DFT results

Task: estimate the r2SCAN result for an Ir_Ga center in ordered Ga0.125Al0.875N (Cm) (ordered phase of the alloy).
Answer: minimum Ir–N interatomic distance in charge state +2 1.94 angstrom, displacement of Ir from the lattice site in charge state +2 0.16 angstrom, minimum Ir–N interatomic distance in charge state +1 2.00 angstrom, displacement of Ir from the lattice site in charge state +1 0.19 angstrom, minimum Ir–N interatomic distance in charge state 0 2.07 angstrom and displacement of Ir from the lattice site in charge state 0 0.12 angstrom

Task: estimate the DD-RSH-CAM result for an Ir_Si center in Si2CN4 (Aea2).
Answer: minimum Ir–N interatomic distance in charge state +2 1.81 angstrom, displacement of Ir from the lattice site in charge state +2 0.18 angstrom, minimum Ir–N interatomic distance in charge state +1 1.81 angstrom, displacement of Ir from the lattice site in charge state +1 0.24 angstrom, minimum Ir–N interatomic distance in charge state 0 1.90 angstrom and displacement of Ir from the lattice site in charge state 0 0.33 angstrom